Q: What does WC give for TiAuIn (space group Cmcm) (remark: doubtful: the average over energy may be far from the value at the Fermi level itself, and can even change the other way)?
A: The density of states within about 0.4 eV of the Fermi level is 0.955 states/eV per atom.

Task: estimate the DFT-r2SCAN result for a film with its surfaces parallel to the (100) planes of BiIn2Sr (about 10 Å thick, orientation given in the ordered crystal's axes, with thallium in place of the outermost indium) (remark: doubtful).
Answer: density of states within about 0.2 eV of the Fermi level 0.346 states/eV per atom

Q: What does DFT-HSE06 give for cubic ZnCo2Mn (space group Fm-3m)?
A: The density of states within about 0.4 eV of the Fermi level is 0.316 states/eV per atom, the spin polarisation near the Fermi level is -17.23 % and the largest spin moment on one atom is 3.548 μB.

Q: What does DFT-HSE06 give for monoclinic Nb2Lu5LaO14 (space group C2/m)?
A: The density is 8.294 g/cm³, the mean distance to the nearest neighbour is 2.071 Å, the lattice constant a is 7.333 Å, the lattice constant b is 10.44 Å, the lattice constant c is 7.449 Å and the β of the conventional cell is 90.04 °.

Q: What does DFT-HSE06 give for the (100) surface of HfNi2B2 (space group I4/mmm) (8.5 Å film) (remark: doubtful: it includes the strain energy of another functional's geometry)?
A: The surface energy is 3.3 J/m².

Q: What does r2SCAN+D4 give for Ga substituting for Zn (site 1 of 3) in YbZn11 (space group I41/amd) (1 in 22) (remark: doubtful: it includes the strain energy of another functional's geometry)?
A: The substitution energy is 0.2 eV.

Q: What does optPBE-vdW give for a film with its surfaces parallel to the (10-10) planes of Bi2La3Se (about 12 Å thick, orientation given in the ordered crystal's axes, with antimony in place of the outermost bismuth)?
A: The calculated band gap is 0.0 eV.

Q: What does DFT-PBEsol give for Hg substituting for Cu in CuIn3As2Te2 (space group P-4m2) (1 in 4) (remark: doubtful)?
A: The substitution energy is 0.2 eV.